r2SCAN+U run on IrNiO4 in Cmmm finished: maximum on-site magnetic moment = 1.60 Bohr magnetons, saturation magnetic polarisation Js = 0.00 T, absolute DOS spin polarization at EF = 0.00 %, energy gain of the FM state over the most stable alternative spin configuration = -11 meV per magnetic atom
DFT (r2SCAN) run on SnZrY in I4/mmm finished: maximum on-site magnetic moment = 0.67 Bohr magnetons, saturation magnetic polarisation Js = 0.22 T, absolute DOS spin polarization at EF = 12 %, energy gain of the FM state over the most stable alternative spin configuration = 34 meV per magnetic atom
r2SCAN+U run on manganese metasilicate clinopyroxene finished: maximum on-site magnetic moment = 4.23 Bohr magnetons, saturation magnetic polarisation Js = 0.00 T, energy gain of the FM state over the most stable alternative spin configuration = -15 meV per magnetic atom
DFT (r2SCAN) run on SnAlNb6 in Pm-3 (remark: the magnetic order is undecided) finished: maximum on-site magnetic moment = 0.11 Bohr magnetons, saturation magnetic polarisation Js = 0.11 T, absolute DOS spin polarization at EF = 6 %, energy gain of the FM state over the most stable alternative spin configuration = 1 meV per magnetic atom